Calculations on CrHfN2 (P4/mmm) with DFT (PBE) yield a calculated band gap of 0.00 eV. Calculations on BP (P63/mmc) (-0.5% uniaxial strain parallel to [1-100]) with DFT (LDA) yield a strain energy Es of 0.513 meV/atom and a σ (uniaxial, tension positive) of -1.980 GPa.